{"formula": "Ga-doped wurtzite Al0.75Sc0.25N with Ga on 8.33% of cation sites", "case": "fully relaxed, single Al32Sc12Ga4N48 SQS, single domain", "xc": "PBEsol", "remark": "not checked against measurements", "second-order elastic constant C11 [GPa]": 309, "second-order elastic constant C12 [GPa]": 144, "second-order elastic constant C13 [GPa]": 126, "second-order elastic constant C33 [GPa]": 233, "second-order elastic constant C44 [GPa]": 95}
{"formula": "wurtzite AlN with Mg on 16.7% of the cation sites and Ti on 16.7% of the cation sites", "case": "(0001) film at 0% biaxial strain, one quasi-random Al32Mg8Ti8N48 cell, single domain", "xc": "PBEsol", "remark": "not checked against measurements", "second-order elastic constant C11 [GPa]": 309, "second-order elastic constant C12 [GPa]": 136, "second-order elastic constant C13 [GPa]": 119, "second-order elastic constant C33 [GPa]": 235, "second-order elastic constant C44 [GPa]": 93}
{"formula": "polar orthorhombic (Pca21) HfO2 with Sr on 3.12% of the cation sites and compensating vacancies on 1.56% of the O sites", "case": "cell and ions relaxed to zero stress, single Hf31SrO63 SQS cell, single-domain state, 1 along the long axis, 3 along P measured from the fluorite phase", "xc": "LDA", "remark": "not checked against measurements", "second-order elastic constant C11 [GPa]": 408, "second-order elastic constant C22 [GPa]": 391, "second-order elastic constant C33 [GPa]": 384, "second-order elastic constant C23 [GPa]": 131, "second-order elastic constant C13 [GPa]": 131, "second-order elastic constant C12 [GPa]": 163}
{"formula": "polar orthorhombic ZrO2 containing Ge on 12.5% of the cation sites in a planar arrangement, adjacent cation planes normal to the a axis being filled in turn", "case": "fully relaxed (zero stress), Zr28Ge4O64 supercell, single ferroelectric domain, Voigt axes 1 ∥ long lattice vector and 3 ∥ P counted from fluorite", "xc": "PBEsol", "remark": "not checked against measurements", "second-order elastic constant C11 [GPa]": 323, "second-order elastic constant C22 [GPa]": 348, "second-order elastic constant C33 [GPa]": 353, "second-order elastic constant C23 [GPa]": 126, "second-order elastic constant C13 [GPa]": 105, "second-order elastic constant C12 [GPa]": 134}
{"formula": "wurtzite AlN co-doped with Mg (12.5% of cation sites) and Zr (12.5% of cation sites)", "case": "fully relaxed, single Al36Mg6Zr6N48 SQS, single domain", "xc": "PBEsol", "remark": "not checked against measurements", "second-order elastic constant C11 [GPa]": 308, "second-order elastic constant C12 [GPa]": 140, "second-order elastic constant C13 [GPa]": 119, "second-order elastic constant C33 [GPa]": 223, "second-order elastic constant C44 [GPa]": 97}
{"formula": "Pca2_1 HfO2:(La,Sc) with 6.25% La and 6.25% Sc on the cation sublattice and 3.12% charge-compensating V_O on the O sublattice", "case": "cell and ions relaxed to zero stress, single Hf28La2Sc2O62 SQS cell, single-domain state, 1 along the long axis, 3 along P measured from the fluorite phase", "xc": "PBEsol", "remark": "not checked against measurements", "second-order elastic constant C11 [GPa]": 341, "second-order elastic constant C22 [GPa]": 346, "second-order elastic constant C33 [GPa]": 354, "second-order elastic constant C23 [GPa]": 116, "second-order elastic constant C13 [GPa]": 107, "second-order elastic constant C12 [GPa]": 133}
{"formula": "wurtzite Al0.67Sc0.33N with Zn on 8.33% of the cation sites and Ti on 8.33% of the cation sites", "case": "stress-free, one quasi-random Al24Sc16Ti4Zn4N48 cell, single domain", "xc": "LDA", "remark": "not checked against measurements", "second-order elastic constant C11 [GPa]": 293, "second-order elastic constant C12 [GPa]": 168, "second-order elastic constant C13 [GPa]": 147, "second-order elastic constant C33 [GPa]": 123, "second-order elastic constant C44 [GPa]": 102}
{"formula": "wurtzite-structure GaN with 18.8% cation-site occupancy by germanium and 6.25% charge-compensating metal-site vacancies", "case": "fully relaxed, single Ga36Ge9N48 SQS, single domain", "xc": "PBEsol", "remark": "not checked against measurements", "second-order elastic constant C11 [GPa]": 305, "second-order elastic constant C12 [GPa]": 110, "second-order elastic constant C13 [GPa]": 80, "second-order elastic constant C33 [GPa]": 335, "second-order elastic constant C44 [GPa]": 83}
{"formula": "polar orthorhombic (Pca21) Hf0.5Zr0.5O2 with Lu on 6.25% of the cation sites and compensating vacancies on 1.56% of the O sites", "case": "(001) layer strained biaxially by 0%, random alloy modelled by a single Hf15Zr15Lu2O63 SQS, no domain walls, long axis as 1 and polarization direction as 3, fluorite taken as the nonpolar reference", "xc": "r2SCAN", "remark": "not checked against measurements", "second-order elastic constant C11 [GPa]": 359, "second-order elastic constant C22 [GPa]": 388, "second-order elastic constant C33 [GPa]": 388, "second-order elastic constant C23 [GPa]": 129, "second-order elastic constant C13 [GPa]": 110, "second-order elastic constant C12 [GPa]": 142}
{"formula": "wurtzite GaN co-doped with Zn (16.7% of cation sites) and Zr (16.7% of cation sites)", "case": "single-domain (0001) epitaxial film, +2% biaxial strain, alloy modeled by one Ga32Zn8Zr8N48 SQS", "xc": "PBEsol", "remark": "not checked against measurements", "second-order elastic constant C11 [GPa]": 259, "second-order elastic constant C12 [GPa]": 112, "second-order elastic constant C13 [GPa]": 102, "second-order elastic constant C33 [GPa]": 219, "second-order elastic constant C44 [GPa]": 77}
{"formula": "polar o-Hf0.25Zr0.75O2 with 3.12% of the cations replaced by Ge", "case": "cell and ions relaxed to zero stress, single Zr24Hf7GeO64 SQS cell, single-domain state, 1 along the long axis, 3 along P measured from the fluorite phase", "xc": "HSE06", "remark": "not checked against measurements", "second-order elastic constant C11 [GPa]": 318, "second-order elastic constant C22 [GPa]": 396, "second-order elastic constant C33 [GPa]": 398, "second-order elastic constant C23 [GPa]": 131, "second-order elastic constant C13 [GPa]": 91, "second-order elastic constant C12 [GPa]": 120}
{"formula": "wurtzite GaN co-doped with Be (16.7% of cation sites) and Sn (16.7% of cation sites)", "case": "fully relaxed, single Ga32Be8Sn8N48 SQS, single domain", "xc": "PBEsol", "remark": "not checked against measurements", "second-order elastic constant C11 [GPa]": 318, "second-order elastic constant C12 [GPa]": 118, "second-order elastic constant C13 [GPa]": 91, "second-order elastic constant C33 [GPa]": 342, "second-order elastic constant C44 [GPa]": 85}
{"formula": "polar orthorhombic (Pca21) ZrO2 with La on 6.25% of the cation sites and compensating vacancies on 1.56% of the O sites", "case": "(111) film at -1% biaxial strain, one quasi-random Zr30La2O63 cell, single domain, axis 1 the long one and 3 along the polarization as counted from fluorite", "xc": "r2SCAN", "remark": "not checked against measurements", "second-order elastic constant C11 [GPa]": 344, "second-order elastic constant C22 [GPa]": 354, "second-order elastic constant C33 [GPa]": 360, "second-order elastic constant C23 [GPa]": 122, "second-order elastic constant C13 [GPa]": 110, "second-order elastic constant C12 [GPa]": 137}
{"formula": "Hf0.5Zr0.5O2 in the polar orthorhombic Pca2_1 phase", "case": "cell and ions relaxed to zero stress, single Hf16Zr16O64 SQS cell, single-domain state, 1 along the long axis, 3 along P measured from the fluorite phase", "xc": "r2SCAN", "remark": "not checked against measurements", "second-order elastic constant C11 [GPa]": 373, "second-order elastic constant C22 [GPa]": 403, "second-order elastic constant C33 [GPa]": 395, "second-order elastic constant C23 [GPa]": 130, "second-order elastic constant C13 [GPa]": 108, "second-order elastic constant C12 [GPa]": 143}
{"formula": "wurtzite AlN with Mg on 18.8% of the cation sites and compensating vacancies on 6.25% of the N sites", "case": "stress-free, one quasi-random Al39Mg9N45 cell, single domain", "xc": "PBEsol", "remark": "not checked against measurements", "second-order elastic constant C11 [GPa]": 287, "second-order elastic constant C12 [GPa]": 118, "second-order elastic constant C13 [GPa]": 99, "second-order elastic constant C33 [GPa]": 222, "second-order elastic constant C44 [GPa]": 86}
{"formula": "B-doped wurtzite Al0.75Sc0.25N with B on 4.17% of cation sites", "case": "fully relaxed, single Al34Sc12B2N48 SQS, single domain", "xc": "r2SCAN+rVV10", "remark": "not checked against measurements", "second-order elastic constant C11 [GPa]": 333, "second-order elastic constant C12 [GPa]": 152, "second-order elastic constant C13 [GPa]": 132, "second-order elastic constant C33 [GPa]": 249, "second-order elastic constant C44 [GPa]": 107}